DFT results

## gaseous GeH(OH)3, name: trihydroxygermane
CCSD(T)//ωB97X-D3(BJ) results
remark: not checked against measurements; the ion is at best metastable
adiabatic electron affinity: -0.39 eV
VDE of the anion: 1.52 eV

## gaseous Ni(CO)3(PMe3), name: tricarbonyl(trimethylphosphine)nickel
r²SCAN-D4//ωB97X-D3(BJ) results
remark: not checked against measurements; the double hybrid and the other functionals disagree; the ion is at best metastable; a dipole-bound anion wouldn't show in this basis
adiabatic electron affinity: -0.18 eV

## gaseous AsH2(CF3), name: (trifluoromethyl)arsine
PBE0-D3(BJ)//ωB97X-D3(BJ) results
remark: not checked against measurements; the ion is at best metastable
adiabatic electron affinity: -0.23 eV
VDE of the anion: 1.33 eV

## gaseous CH3SO2
ωB97M-V//ωB97X-D3(BJ) results
remark: not checked against measurements
adiabatic electron affinity: 2.46 eV

## gaseous GeH3(SMe), name: (methanethiolato)germane
ωB97M-V//ωB97X-D3(BJ) results
remark: not checked against measurements; the ion is at best metastable
adiabatic electron affinity: -0.28 eV
VDE of the anion: 1.30 eV

## gaseous NiF, name: nickel monofluoride
r²SCAN-D4//ωB97X-D3(BJ) results
remark: not checked against measurements; an electronic state is unsure; a ground state's spin is unsure
adiabatic electron affinity: 1.64 eV

## gaseous Y(iPr-fmd)2, name: bis(N,N'-diisopropylformamidinato)yttrium
PBE0-D3(BJ)//ωB97X-D3(BJ) results
remark: not checked against measurements; a ground state's spin is unsure; more diffuse functions might bind the anion more; the ion is at best metastable
adiabatic electron affinity: -0.21 eV
VDE of the anion: 0.05 eV

## gaseous GeH3(OH), name: hydroxygermane
PBE0-D3(BJ)//ωB97X-D3(BJ) results
remark: not checked against measurements; the ion is at best metastable
adiabatic electron affinity: -0.61 eV
VDE of the anion: 0.76 eV

## gaseous TaH(OiPr)2, name: hydridodiisopropoxotantalum
ωB97M-V//ωB97X-D3(BJ) results
remark: not checked against measurements; a ground state's spin is unsure
adiabatic electron affinity: 0.23 eV

## gaseous HfCl3(NMe3), name: trichloro(trimethylamine)hafnium
ωB97M-V//ωB97X-D3(BJ) results
remark: not checked against measurements
adiabatic electron affinity: 0.60 eV

## gaseous Al(tBu)Cl2, name: (tert-butyl)dichloroaluminium
CCSD(T)//ωB97X-D3(BJ) results
remark: not checked against measurements
adiabatic electron affinity: 1.00 eV
VDE of the anion: 1.99 eV

## gaseous AlH2(NHtBu), name: (tert-butylamido)dihydridoaluminium
r²SCAN-D4//ωB97X-D3(BJ) results
remark: not checked against measurements; the ion is at best metastable
adiabatic electron affinity: 0.09 eV
VDE of the anion: 0.74 eV

## gaseous Al(SH), name: (sulfanyl)aluminium
B2GP-PLYP-D3(BJ)//ωB97X-D3(BJ) results
remark: not checked against measurements; more diffuse functions might bind the anion more
adiabatic electron affinity: 0.26 eV
VDE of the anion: 0.29 eV

## gaseous RhCp(chd), name: (1,3-cyclohexadiene)(cyclopentadienyl)rhodium
ωB97M-V//ωB97X-D3(BJ) results
remark: not checked against measurements; the ion is at best metastable
EA_ad (rearranged anion structure): -0.24 eV
VDE of the rearranged anion: 1.51 eV

## gaseous SiF(OMe), name: fluoro(methoxo)silicon
CCSD(T)//ωB97X-D3(BJ) results
remark: not checked against measurements; the ion is at best metastable
adiabatic electron affinity: -0.06 eV
VDE of the anion: 0.31 eV

## gaseous CH3OCFCF3
ωB97M-V//ωB97X-D3(BJ) results
remark: not checked against measurements
adiabatic electron affinity: 1.52 eV

## gaseous Zr(NH2)2(NMe2)2, name: diamidobis(dimethylamido)zirconium
r²SCAN-D4//ωB97X-D3(BJ) results
remark: not checked against measurements; more diffuse functions might bind the anion more; the ion is at best metastable
adiabatic electron affinity: -0.39 eV
VDE of the anion: 0.28 eV

## gaseous TiCl2(OH), name: dichloro(hydroxo)titanium
B2GP-PLYP-D3(BJ)//ωB97X-D3(BJ) results
remark: not checked against measurements; a structure keeps a stray imaginary mode
adiabatic electron affinity: 1.32 eV
VDE of the anion: 1.76 eV

## gaseous ZrF4(NHMe2), name: (dimethylamine)tetrafluorozirconium
PBE0-D3(BJ)//ωB97X-D3(BJ) results
remark: not checked against measurements; the ion is at best metastable; a dipole-bound anion wouldn't show in this basis
adiabatic electron affinity: -0.10 eV

## gaseous HfCl2(NHtBu), name: (tert-butylamido)dichlorohafnium
ωB97M-V//ωB97X-D3(BJ) results
remark: not checked against measurements
adiabatic electron affinity: 0.89 eV

## gaseous SnMe3(OAc), name: (acetato)trimethyltin
r²SCAN-D4//ωB97X-D3(BJ) results
remark: not checked against measurements; the ion is at best metastable
EA_ad (rearranged anion structure): 0.08 eV
VDE of the rearranged anion: 1.82 eV

## gaseous HfI3, name: hafnium triiodide
ωB97M-V//ωB97X-D3(BJ) results
remark: not checked against measurements; a ground state's spin is unsure; spin-contaminated
adiabatic electron affinity: 1.52 eV

## gaseous tBuSH, name: tert-butanethiol
r²SCAN-D4//ωB97X-D3(BJ) results
remark: not checked against measurements; the ion is at best metastable
adiabatic electron affinity (anion is a weakly bound complex of fragments): -0.27 eV
E(neutral) − E(anion) at the optimised anion geometry (weakly bound fragments): 2.32 eV

## gaseous HfPhCl2, name: dichloro(phenyl)hafnium
ωB97M-V//ωB97X-D3(BJ) results
remark: not checked against measurements
adiabatic electron affinity: 1.08 eV